According to r2SCAN, with the LDA for the positron, spinel CdRh2O4 has a bulk positron lifetime of 147.1 ps.